DFT results

A surface Zn atom (bonded to 3 O, and to N of the adsorbate; 1.1 Å below the adsorbate-free surface's top heavy atom) beside the adsorbed product of the step O-H* + Ga(NMe2)3 → O-Ga(NMe2)2* + HNMe2 on hydroxylated wurtzite ZnO(0001) (5.6 bridging OH/nm²) (coverage 0.92 per nm²) was studied in HSE06 ΔSCF on r²SCAN+rVV10 geometries (remark: its lab check passed, but had no case like this; the slab has an unscreened polarization field; the slab's own field lowers the top's lines by roughly 0.2 eV against the substrate's; its calibration, in a metal, may not carry over; the product may have lower forms; less sure, as electrons probably drifted into a level that the hole pulls down), where its Zn 2p3/2 binding energy (referenced to the vacuum level of the adsorbate-free surface, calibrated to one measured line) equals 1024.38 eV.